First-principles data

| Formula | Space group | Case | Theory | Remark | Incompressibility [GPa] | experiment |
|---|---|---|---|---|---|---|
| InGaAl5As7 | R3m, #160 | - | r2SCAN meta-GGA | - | 72 | - |
| AlW8 | I4/mmm, #139 | - | MACE-MPA-0 (machine-learned potential) | - | 304 | - |
| In2Al3P4Sb | Imm2, #44 | same cell size and shape as In2Al3As4Sb | PET-OMat-S (machine-learned potential) | - | 40 | - |
| CrTi2ZrN4 | R3m, #160 | - | MACE-MPA-0 (machine-learned potential) | - | 237 | - |
| CrFe5Pd2 | I4/mmm, #139 | - | DFT (PBEsol) | doubtful | 174 | - |
| Y3Ga2PbGe | Cm | - | PET-OMAD-S (machine-learned potential) | - | 67 | - |
| Zr8Co6PdPt | P2/m, #10 | - | EAM (force field) | - | 137 | - |
| TiVNbN3 | P3m1, #156 | - | MACE-MPA-0 (machine-learned potential) | - | 263 | - |
| CaSiOSe2 | P212121, #19 | - | r2SCAN meta-GGA | - | 31 | - |
| Ti6AgSe8 | R-3, #148 | - | DFT (PBEsol) | - | 55 | - |
| Co3Pt7 | C2/m, #12 | - | MACE-MPA-0 (machine-learned potential) | - | 251 | - |
| Sn3Cd2SeTe4 | R3m, #160 | - | PET-MAD-S 1.6 (machine-learned potential) | - | 45 | - |
| alpha-cristobalite germanium dioxide | P41212, #92 | - | r2SCAN meta-GGA | - | 20 | GeO2 (rutile type, P42/mnm): bulk modulus 265 GPa (K' fixed at 4, high-pressure X-ray diffraction) |
| MgPd2Ga | Fm-3m, #225 | - | r2SCAN meta-GGA | - | 135 | - |
| ditellurium iodide (Te2I) | C2/m, #12 | - | PET-OMat-S+D3(BJ) (machine-learned potential) | - | 18 | - |
| cobalt phosphoselenide (CoPSe) | P213, #198 | - | PET-OMAD-S (machine-learned potential) | - | 146 | - |
| Hf2In2C | R-3m, #166 | - | r2SCAN meta-GGA | - | 112 | - |
| zinc-blende SiGe | - | - | PET-OMat-S (machine-learned potential) | - | 72 | - |
| V8Cr | I4/mmm, #139 | - | DFT (PBEsol) | - | 205 | - |
| Cu2GeSe3 | Cm | - | MACE-MPA-0 (machine-learned potential) | - | 52 | - |
| TiTaIrRu5 | Pmm2, #25 | same cell size and shape as TiTaIrCo5 | PET-OMat-S (machine-learned potential) | - | 555 | - |
| Li2MgCdP2 | P-4m2 | - | DFT (PBEsol) | - | 58 | - |
| C12H4F4Cl2O2 | P-1, #2 | - | rVV10 | - | 12 | - |
| LiVRuSi | F-43m | on the lattice of LiTaRuSi | SG4 | - | 124 | - |
| CaPbTe2 | P4/mmm, #123 | - | optB88-vdW | - | 38 | - |
| PdCu2Si | P4/mmm, #123 | - | PET-OMat-S (machine-learned potential) | - | 154 | - |
| Na3BrI2 | Imm2, #44 | - | DFT (PBEsol) | - | 12 | - |
| Y2ScAlO6 | C2/m, #12 | - | SevenNet-0+D3(BJ) (machine-learned potential) | - | 171 | - |
| K2ZnCdAs2 | P-4m2, #115 | - | PET-OMat-S (machine-learned potential) | - | 24 | - |
| TiPt4Cu | F-43m, #216 | - | DFT (PBEsol) | doubtful | 221 | - |
| Rb2NaFeH6 | P-3m1 | - | SevenNet-0 (machine-learned potential) | - | 14 | - |
| MoMg6 | Fm-3m | - | PET-OMat-S (machine-learned potential) | - | 45 | - |